[r2SCAN] RuBiSr₂O₆ [P2₁/c]: C44 = 59.5 GPa, C55 = 47.6 GPa, C66 = 74.0 GPa, C15 = -2.0 GPa, C25 = 9.9 GPa, C35 = -9.5 GPa
[r2SCAN] Ca₂SrF₆ [I4/mmm]: C11 = 133 GPa, C12 = 67.1 GPa, C13 = 49.0 GPa, C33 = 159 GPa, C44 = 32.9 GPa, C66 = 52.8 GPa
[r2SCAN] Ni₂ScB₂C [I4/mmm]: C11 = 291 GPa, C12 = 195 GPa, C13 = 134 GPa, C33 = 387 GPa, C44 = 55.2 GPa, C66 = 159 GPa
[r2SCAN] OsPS [P2₁/c]: C11 = 413 GPa, C12 = 84.1 GPa, C13 = 93.1 GPa, C22 = 502 GPa, C23 = 78.9 GPa, C33 = 431 GPa